Calculated properties

Formula, Space group, Theory, Shear modulus (Hill average) [GPa], Young's modulus (Hill average) [GPa], Elastic constant C11 [GPa], Elastic constant C12 [GPa], Elastic constant C13 [GPa], Elastic constant C33 [GPa]
trigonal VNbZrN3, P-3m1, SevenNet-l3i5 (machine-learned potential), 120.0, 312.1, 402.5, 119.3, 196.8, 581.0